Calculated properties

| Crystal | Space group | Theory | Energy above hull [meV/atom] | Cohesive energy [eV/atom] | Density [g/cm³] | Formation energy with spin-orbit coupling [eV/atom] |
|---|---|---|---|---|---|---|
| monoclinic cesium neptunium sulfide (Cs₅NpS₆) | C2/m, no. 12 | r²SCAN+rVV10 | 108 | 3.60 | 4.25 | -1.350 |